Calculated properties

| crystal | space group | theory | remark | E_f [eV per atom] | experimental value |
|---|---|---|---|---|---|
| GaSc3SeTe5 | Pm | rVV10 | - | -0.99 | - |
| BaRhAl6 | P4/mmm | BLYP | doubtful: it includes the strain energy of another functional's geometry | -0.55 | - |
| Ga5AlSb6 | P31m | r²SCAN | - | -0.23 | - |
| Ta2Al | I4/mmm | MACE-MPA-0 (machine-learned potential) | - | -0.14 | Ta2Al (P42/mnm): formation enthalpy = -34.2 kJ/mol (298 K, Knudsen effusion mass spectrometry) |
| CaMgBiCl | R-3m | rVV10 | - | -1.30 | - |
| MgInZr8Cu2 | I4/mmm | LDA | - | -0.16 | - |
| Cd2InN | P6_3/mmc | rMS-RPBEl | - | 0.55 | - |
| V3W5 | Im-3m | optB88-vdW | - | -0.09 | - |
| Ca3BBiO3 | P6_3/mmc | LDA | - | -2.55 | - |
| CaLaPdZn | F-43m | revTPSS | - | -0.41 | - |
| CoIrSb2Te2 | P21 | GGA-PBEsol | - | -0.33 | - |
| V3Mo2 | I4/mmm | vdW-DF3-opt1 | - | -0.11 | - |